Calculated properties

Ca2 O7 Ta2 (space group P-1) by HSE06 → computed smallest direct gap 5.922 eV